{"compound": "RbKNbCl6", "space_group": "P-31c", "method": "r2SCAN+rVV10", "Rb 4p electron count per atom (filled states)": 6.0, "centroid of the occupied Rb 4p PDOS (E_VBM = 0) [eV]": -10.91, "K 3p electron count per atom (filled states)": 6.0, "centroid of the occupied K 3p PDOS (E_VBM = 0) [eV]": -13.63, "Nb 4d electron count per atom (filled states)": 3.5, "Cl 3p electron count per atom (filled states)": 5.5}
{"compound": "Gd3Bi2O8", "space_group": "Cm, #8", "method": "DFT-HSE06", "calculated E_g^dir [eV]": 0.82}
{"compound": "Ca3CdF8", "space_group": "Pm-3m", "method": "DFT-HSE06", "calculated band gap E_g [eV]": 7.32}
{"compound": "GaCrWO6", "space_group": "P42nm, #102", "method": "r2SCAN+U", "B_0 [GPa]": 230}
{"compound": "MoCrIr2", "space_group": "P4/mmm", "method": "DFT-r2SCAN", "worst-axis ρ_0λ [×10⁻¹⁶ Ω m²]": 11.4}
{"compound": "Ta3W", "space_group": "Pm-3n", "method": "DFT-r2SCAN", "PDOS(E_F) of tantalum 5d orbitals per eV per atom of Ta": 1.00, "PDOS(E_F) of tungsten 5d orbitals per eV per atom of W": 1.36}
{"compound": "Hf4C2BiTe", "space_group": "P-6m2, #187", "method": "DFT-r2SCAN", "lightness in the CIE L*a*b* color space": 77, "redness (a*)": 0.00, "CIE 1976 b* coordinate": 11, "CIE 1976 a,b chroma": 11}
{"compound": "La2SnO2S3", "space_group": "Pnma", "method": "DFT-r2SCAN", "m*_h,∥c [m_e]": 1.1, "hole effective mass along [100] [m_e]": 1.3, "m*_h,b [m_e]": 1.6}
{"compound": "CrTeCl", "space_group": "P3m1", "method": "r2SCAN+rVV10", "antiferromagnetic ordering temperature [K]": 48, "mean-field transition temperature T_MF [K]": 335, "asymptotic Curie temperature [K]": 323, "magnon energy bandwidth [meV]": 101}
{"compound": "CuGa2AsTe2", "space_group": "I-4m2, #119", "method": "r2SCAN+rVV10 shifted to the HSE06 gap", "calculated onset–gap separation (E_onset − E_gap) [eV]": 0.06, "threshold energy for direct absorption of 10 per micrometer [eV]": 1.88, "α_dir(589 nm) [per μm]": 16, "ideal PCE at 0.5 μm absorber thickness (direct transitions only) [%]": 28.2}
{"compound": "LiTl2USe4", "space_group": "P2/m", "method": "r2SCAN+rVV10", "absolute value of the spin moment μ_S at the U site (SOC included) [Bohr magnetons]": 1.24}
{"compound": "AgCrTiS4", "space_group": "I212121", "method": "DFT-r2SCAN", "electron density-of-states effective mass [m_e]": 0.54, "effective density of states for electrons at T = 300 K [cm⁻³]": 1e+19, "energy offset of the next same-spin conduction band [eV]": 0.07, "m_h* [m_e]": 0.43, "hole density-of-states effective mass [m_e]": 0.54, "effective DOS N_v (T = 300 K) [cm⁻³]": 9.9e+18}